Computed values

Compound  Space group  Theory  Volume [Å³/atom]
CuSn5  Cmmm, #65  AM05  24